L12-ordered Fe3Pt, Nb at the Pt position, 1 in 8 | PET-OMat-S (machine-learned potential) | substitution energy 1.11 eV
Ca2Al3Si4 (P21), Na at the Ca position (site 1 of 2), 1 in 8 | SevenNet-l3i5 (machine-learned potential) | substitution energy 1.18 eV
ruthenium diboride (Pmmn), Y at the Ru position, 1 in 8 | LDA (remark: doubtful: it includes the strain energy of another functional's geometry) | substitution energy 3.04 eV
Cu4O3 (I41/amd), C substituting for O (site 1 of 2), 1 in 12 | SevenNet-0 (machine-learned potential) | substitution energy 3.67 eV
KBa2BiO5 (Immm), N at the O position (next to 1 Bi), 1 in 20 | MACE-MPA-0 (machine-learned potential) | substitution energy 4.74 eV
Ti3Nb3Ge4 (C2), Si at the Ge position (site 1 of 3), 1 in 12 | N12 (remark: doubtful: it includes the strain energy of another functional's geometry) | substitution energy -0.49 eV
Y8Bi3SbTe4 (R-3m), Br at the Te position (site 1 of 2), 1 in 8 | PET-OMAD-S (machine-learned potential) | substitution energy 0.58 eV
Ga3AlN3As (Cm), Cd at the Al position (site 1 of 2), 1 in 4 | r²SCAN | substitution energy 2.63 eV
Ga8TeSe5S2 (Pm), Pb substituting for Ga (site 1 of 8), 1 in 32 | r²SCAN+D3(BJ) | substitution energy 1.83 eV
Nb5V (C2/m), Ta at the Nb position (site 3 of 3), 1 in 20 | r²SCAN (remark: doubtful: it includes the strain energy of another functional's geometry) | substitution energy 0.01 eV
germanium carbide (P3m1), Al at the Ge position (site 5 of 5), 1 in 15 | LAK (remark: doubtful: it includes the strain energy of another functional's geometry) | substitution energy 0.03 eV
Sc4C3 (I-43d), Ta at the Sc position, 1 in 16 | HSE (remark: doubtful: it includes the strain energy of another functional's geometry) | substitution energy 1.45 eV
silver(I) tricyanomethanide (Ima2), Au at the Ag position, 1 in 6 | HSE06+D3(BJ) (remark: doubtful: it includes the strain energy of another functional's geometry) | substitution energy 0.74 eV
Y2Sn3Sb (I41/amd), In substituting for Sn (12-fold site), 1 in 12 | OFR2 (remark: doubtful: it includes the strain energy of another functional's geometry) | substitution energy 0.38 eV
Pt2CuZn (P4/mmm), Li substituting for Cu, 1 in 8 | r²SCAN+D3(BJ)-ATM+SOC | substitution energy -0.89 eV
Cd4Zn3S7 (Imm2), P substituting for S (site 4 of 7), 1 in 14 | r²SCAN | substitution energy 2.55 eV
Cs3MnH5 (I4/mcm), Rb substituting for Cs (8-fold site), 1 in 12 | GGA-PBEsol | substitution energy 0.08 eV
ε-FeSi-type nickel monosilicide, Au at the Si position, 1 in 16 | r²SCAN | substitution energy -0.24 eV
Ba3Pt4Sn4 (I-42m), La substituting for Ba, 1 in 9 | vdW-DF (remark: doubtful: it includes the strain energy of another functional's geometry) | substitution energy 0.10 eV
Pb7SSe2Te4 (P1), Bi at the Te position (site 4 of 4), 1 in 8 | SG4 (remark: doubtful: it includes the strain energy of another functional's geometry) | substitution energy 1.45 eV
LaPt2SnP (Cmme), As at the P position, 1 in 6 | GGA-PBEsol | substitution energy 0.36 eV
Ca2Pd4SnSi3 (P-4m2), Ge at the Si position (5-fold site), 1 in 12 | r²SCAN-L (remark: doubtful: it includes the strain energy of another functional's geometry) | substitution energy 0.12 eV
HfTa2TiSe8, I at the Se position (site 1 of 8) in a sheet, 1 in 32 | HSE (remark: doubtful: it includes the strain energy of another functional's geometry) | substitution energy -0.26 eV
Pb2TiNbO6 (P4/mmm), Sb substituting for Pb, 1 in 8 | r²SCAN+SOC | substitution energy 1.76 eV